Compound & Space group & System & Functional & Result \\
\hline
rhombohedral WVTe$_4$ & R3m, #160 & at the lattice parameters of WMoTe$_4$ & rVV10 & magnetic moment 0.16 μB per atom \\
orthorhombic BaYAgSSe$_2$ & Cmcm, #63 & - & PET-MAD-S 1.6+D3(BJ) (machine-learned potential) & heat of formation -1.91 eV/atom \\
rock-salt calcium telluride & Fm$\bar{3}$m, #225 & - & r²SCAN & polycrystalline shear modulus in the Voigt-Reuss-Hill approximation 26.43 GPa; Young's modulus E in the Hill approximation 65.01 GPa; single-crystal elastic constant C11 90.86 GPa; single-crystal elastic constant C12 14.73 GPa; single-crystal elastic constant C44 20.63 GPa; Γ-point frequency of the computational cell's topmost phonon branch 169.1 1/cm \\
tetragonal B$_2$NAs & P$\bar{4}$m2, #115 & +1.6% axial strain in the [001] direction & HSE & volume 9.5 Å³/atom \\